Computed values

Task: estimate the B3LYP result for rhombohedral LiAgTa2O6 in #146.
Answer: ΔE_mix vs. R3c LiTaO3 and R3c AgTaO3 26.04 meV atom⁻¹